Computed values

With optB88-vdW//rev-vdW-DF2, we obtain for MoCl5 adsorbed on the Mo(110) surface precovered with 10.7 × 10^14 Si atoms/cm² (1.12 nm² cell) (remark: the same calculation in rev-vdW-DF2 missed its lab check on clean surfaces; an adsorbed state may be short-lived; it may split as it lands) an adsorption energy ΔE_ads (exothermic negative) of -2.57 eV and a ΔE_ads relative to the clean surface (positive = weaker adsorption) of 3.60 eV. Calculations on O2 coadsorbed with EtCp on Ru(0001) (EtCp preadsorbed at 1.3 nm⁻²) (1.59 nm² cell) with r2SCAN+rVV10//rev-vdW-DF2 (remark: the same calculation in rev-vdW-DF2 missed its lab check on clean surfaces; an adsorbed state may be short-lived; only a state on top of the layer, and a chemisorbed one may have been missed) yield an adsorption energy ΔE_ads (exothermic negative) of -0.14 eV. Calculations on C2H6 on p(2×2)-O/Ir(111), 0.25 ML O in fcc hollows (coverage 0.98 per nm², intact) with RPBE (remark: not checked against measurements) yield an adsorbate binding energy Eb (more negative = stronger binding) of -0.02 eV. Calculations on adsorption structure of BCl3 on bare, non-hydroxylated m-ZrO2(-111) (coverage 0.75 per nm², intact) with RPA@PBEsol//r2SCAN+rVV10 (remark: not checked against measurements) yield an adsorbate binding energy Eb (more negative = stronger binding) of -2.64 eV. With RPBE-D3//r2SCAN+rVV10, we obtain for HexSH adsorbed on hydroxylated monoclinic HfO2(-111), with 2.3 terminal OH and 2.3 bridging OH per nm² (coverage 0.76 per nm², intact) (remark: not checked against measurements) an adsorbate binding energy Eb (more negative = stronger binding) of -1.22 eV. Calculations on N2H4 on fluorinated α-Al2O3(0001), bridging F density 15.3 × 10¹⁴ cm⁻² (coverage 0.73 per nm², intact) with RPBE-D3//r2SCAN+rVV10 (remark: not checked against measurements) yield an adsorbate binding energy Eb (more negative = stronger binding) of -0.21 eV. Calculations on atomic F adsorbed on amorphous SiO2 with 4.1 F per nm² (coverage 0.69 per nm²) with HSE06-D3//r2SCAN+rVV10 (remark: not checked against measurements; one small patch, and a learned potential made the glass; the surface is metastable, as it has a lower form; a bond of the surface opens) yield an adsorbate binding energy Eb (more negative = stronger binding) of -1.44 eV and an adsorption energy E_ads, with ½ E(F2) as the adsorbate reference of -0.67 eV. Calculations on HBr adsorbed on the W(110)(2×1)-O surface with O in threefold hollows at 1/2 ML (coverage 0.88 per nm², intact) with RPBE (remark: not checked against measurements; at best metastable, as a reacted form is lower in r2SCAN+rVV10) yield an adsorbate binding energy Eb (more negative = stronger binding) of -0.05 eV. With r2SCAN+rVV10//rev-vdW-DF2, we obtain for CH3NCH2 adsorbed on Si-terminated TaSi2(10-12) (remark: the same calculation in rev-vdW-DF2 missed its lab check) an adsorption energy ΔE_ads (exothermic negative) of -2.09 eV and an E_f [CH4(g)/NH3(g)/H2(g) reference] of 1.40 eV. Calculations on AsH3 on the fully Si–H terminated Si(111) surface (coverage 0.87 per nm², intact) with ωB97M-V//r2SCAN+rVV10 (remark: not checked against measurements) yield an adsorbate binding energy Eb (more negative = stronger binding) of -0.17 eV. Calculations on ScCp3 adsorbed on bare Cu(111) (coverage 1.14 per nm², intact) with rev-vdW-DF2 (remark: the same calculation in r2SCAN+rVV10 missed its lab check; partly dissociated, with a bond stretched by over 18%) yield an adsorbate binding energy Eb (more negative = stronger binding) of -0.89 eV. Calculations on H2O on an a-Si3N4 slab with 4.3 F and 4.3 NH groups per nm² (coverage 0.86 per nm², intact) with RPA+rSE@PBEsol//r2SCAN+rVV10 (remark: not checked against measurements; one small patch, and a learned potential made the glass; the surface is metastable, as it has a lower form; at best metastable, as a reacted form is lower in r2SCAN+rVV10) yield an adsorbate binding energy Eb (more negative = stronger binding) of -0.58 eV. Calculations on the SiCl4 adsorption complex on an isolated two-dimensional MoSe2 single layer (coverage 0.66 per nm², intact) with HSE06-D3//r2SCAN+rVV10 (remark: not checked against measurements) yield an adsorbate binding energy Eb (more negative = stronger binding) of -0.64 eV. With HSE06-D3//r2SCAN+rVV10, we obtain for TiCl4 on fluorinated wurtzite ZnO(10-10), surface F density 11.9 × 10¹⁴ cm⁻² (coverage 0.75 per nm², intact) (remark: not checked against measurements; partly dissociated, with a bond stretched by over 18%; the surface is metastable, as it has a lower form; at best metastable, as a reacted form is lower in r2SCAN+rVV10; a bond of the surface opens) an adsorbate binding energy Eb (more negative = stronger binding) of -1.63 eV. Calculations on HNEtMe adsorbed on bare CoSi2(111), ending in a Si-Co-Si trilayer (coverage 0.91 per nm², intact) with vdW-DF2 (remark: not checked against measurements) yield an adsorbate binding energy Eb (more negative = stronger binding) of -0.85 eV. With optB88-vdW//rev-vdW-DF2, we obtain for HCHO adspecies on the Al termination of RuAl(100) (remark: the same calculation in rev-vdW-DF2 missed its lab check) an adsorption energy ΔE_ads (exothermic negative) of -2.01 eV and an E_f [CH4(g)/H2O(g)/H2(g) reference] of 0.26 eV.